Computed values

the gas-phase dissociative ionization e⁻ + InCl2(NiPr2) → InCl(NiPr2)⁺ + Cl + 2 e⁻
functional: r²SCAN-D4//ωB97X-D3(BJ)
remark: not checked against measurements
reaction threshold energy from thermochemistry at 0 K: 10.39 eV

gas-phase dissociative electron attachment e⁻ + NiCpF → NiF + Cp⁻
functional: r²SCAN-D4//ωB97X-D3(BJ)
remark: not checked against measurements; an electronic state is unsure
reaction threshold energy from thermochemistry at 0 K: 2.22 eV